DFT results

Crystal & Space group & Functional & Volume [Å³/atom] \\
\hline
TeSe5 & P1 & PET-OMAD-S+D3(BJ) (machine-learned potential) & 23.5 \\
cubic H$_{6}$OsSr$_{2}$ & Fm$\bar{3}$m, no. 225 & MACE-MPA-0+D3(BJ) (machine-learned potential) & 12.1 \\